With PET-OMat-S (machine-learned potential), we obtain for Mg2Zn3SSe4 (R3m) an E_form of -0.95 eV per atom.
With optB86b-vdW, we obtain for SnHf₂S₂Se₄ (P3m1) (+3% biaxial strain in the (0001) plane) a strain-induced change in total energy of 17.89 meV atom⁻¹ and a mean biaxial stress (tension positive) of 3.800 GPa.